Task: estimate the DFT-PBE result for Na3LiO2 (Pn-3m) (remark: doubtful: it includes the strain energy of another functional's geometry).
Answer: Na₂O–Li₂O mixing energy (Fm3̄m endmembers as reference) 92.26 meV/atom